Simulation summary

Q: What does HSE06 hybrid DFT give for Na2SnGeI6 (R3) (remark: doubtful: this method may have relaxed the cell to another structure than the given one)?
A: The calculated electronic band gap is 2.7 eV.

Task: estimate the GGA-PBEsol result for tetragonal SrC2 (I4/mmm) (-1.2% biaxial strain in the (110) plane).
Answer: lowest zone-centre optic mode frequency (negative when imaginary) 186.6 cm-1